| Formula | Space group | Theory | Remark | Enthalpy of mixing ΔH_mix from the Cmmm end members Cu5Sn and Cu5In [meV per atom] |
|---|---|---|---|---|
| Cu10InSn | C2/m, no. 12 | DFT-r2SCAN | doubtful | -2.014 |